{"formula": "W2Ti2Ge3Si5", "sg": "P4mm", "xc": "DFT-LDA", "heat of formation [eV atom⁻¹]": -0.35}